PBE0-D3(BJ)//ωB97X-D3(BJ) gives the gas-phase reaction Hf(CH3O)3Cp + cyclo[NHSiH2NHSiH2] → Hf(cyclo[NSiH2NHSiH2])(CH3O)3 + CpH (second reactant: a molecular model of a silazane ring of two Si; surface modeled: silicon nitride) (remark: not checked against measurements; a structure keeps a stray imaginary mode) a singlet TS enthalpy relative to isolated reactants (T = 298 K) of 84.1 kJ/mol.
rev-vdW-DF2 gives *SiOH → *OH + *Si over Ru(0001) an O–Si distance in the transition state, breaking bond of 2.37 angstrom, a magnitude of the TS imaginary frequency with the slab atoms held fixed of 97 cm-1, a q_Bader(ads) at the TS of 0.08 e and a ZPE correction to the forward barrier of -0.02 eV.